Calculated properties

Np2TaRh9 in P-3m1
functional: PBEsol
energy relative to the composition-weighted average of NpRh<sub>3</sub> and TaRh<sub>3</sub> in their Pm-3m forms: 12.71 meV/atom
Poisson's ratio (Voigt–Reuss–Hill average): 0.316
aggregate compressional wave velocity V<sub>P</sub>: 5.173 km/s
transverse sound velocity v<sub>t</sub> of the polycrystalline aggregate: 2.685 km/s
Debye temperature derived from elastic moduli: 362.4 K